DFT results

| Crystal | System | Method | Remark | E_ads of the molecule (negative = bound) [eV] |
|---|---|---|---|---|
| bare Ru(0001) surface | tris(acetylacetonato)iridium adsorbed on a full inhibitor layer of (dimethylamino)trimethylsilane (bound by SiMe3(NMe2) → SiC5H14N* + ½ H2; 1.9 per nm²), less one molecule per cell,, 1.57 nm² supercell | r2SCAN+rVV10 | not checked against measurements | -1.45 |